First-principles data

crystal & symmetry & system & functional & median mean free path of heat-carrying phonons [nm] & median phonon group velocity (heat-carrying modes) [km/s] & median phonon lifetime (heat-carrying modes) [ps] \\
\hline
Ga₂S₃ & I4₁md & for T = 600 K & r2SCAN+rVV10 & 45 & 2.4 & 19 \\
monoclinic BaCO3 & P21/m & at 300 K & DFT-r2SCAN & 12 & 2.3 & 4.5 \\
Li₄As₂O₇ & P1̄ & for T = 600 K & DFT-r2SCAN & 21 & 2.9 & 6.2 \\
Gd₂SiO₅ & C2/c & for T = 600 K & DFT-r2SCAN & 12 & 2.4 & 3.9 \\